Crystal & Space group & Method & Average imaginary part of the interband relative permittivity (800–2500 nm) \\
\hline
La$_7$Rh$_5$ & C2/m & DFT (r2SCAN) & 31 \\
Ti$_2$RuIr & P4/mmm & DFT (r2SCAN) & 23 \\
Ba$_2$Pd$_6$InBi & C2/m & DFT (r2SCAN) & 26 \\
RbYAuTe$_3$ & Cmcm & r2SCAN+rVV10 & 6.8 \\
Pd$_6$CuZn$_2$ & P4$_2$/mnm & DFT (r2SCAN) & 53 \\
Sc$_4$C$_2$O & R$\bar{3}$m & DFT (r2SCAN) & 12 \\
Zr$_2$Pd$_2$In & P4/mbm & DFT (r2SCAN) & 34 \\
La$_5$CS$_4$ & I4/m & DFT (r2SCAN) & 3.1 \\
Zr$_5$Ti$_4$Ir$_4$ & I4/m & DFT (r2SCAN) & 47 \\
Y$_3$CuAl$_3$Ge$_2$ & P$\bar{6}$2m & DFT (r2SCAN) & 22 \\
PrNiP & P6$_3$/mmc & DFT (r2SCAN) & 21 \\
CoIr3 & R-3m & DFT (r2SCAN) & 82 \\
LaScZn$_{17}$ & R3m & DFT (r2SCAN) & 50 \\
Zr2SiP3 & P-4m2 & DFT (r2SCAN) & 19 \\
NiPSe$_4$ & C2/m & r2SCAN+rVV10 & 15 \\
Y$_3$Co$_2$Si$_7$ & Cmmm & DFT (r2SCAN) & 26 \\
La$_8$As$_4$Se$_3$S & R$\bar{3}$m & r2SCAN+rVV10 & 0.48 \\
ScPd4Cu & Cmmm & DFT (r2SCAN) & 32 \\
D019 Ti$_3$Ga & - & DFT (r2SCAN) & 49 \\
Y$_2$TaB$_6$ & P6/mmm & DFT (r2SCAN) & 10 \\
ScRh$_2$Sn$_2$ & Pmmn & DFT (r2SCAN) & 25 \\
ZrSb & P6$_3$/mmc & r2SCAN+rVV10 & 34 \\
Y$_3$Ge$_2$Se & Immm & DFT (r2SCAN) & 17 \\
BaPdInSn$_2$ & I4mm & DFT (r2SCAN) & 49 \\
Zr$_3$As$_2$ & Pnma & DFT (r2SCAN) & 33 \\
Pd$_5$CuZn$_2$ & Pbam & DFT (r2SCAN) & 49 \\
YZr$_2$Co$_2$ & I4/mmm & DFT (r2SCAN) & 30 \\
ScTiTe$_4$ & P2/m & r2SCAN+rVV10 & 14 \\
SrCaAg$_2$ & P4/mmm & DFT (r2SCAN) & 5.8 \\
Ba$_2$CuPtO$_6$ & P$\bar{3}$m1 & r2SCAN+U & 2.0 \\
ErNi3Al9 & R32 & DFT (r2SCAN) & 18 \\
Ba$_2$InAl$_4$Ge$_3$ & P$\bar{4}$m2 & DFT (r2SCAN) & 27 \\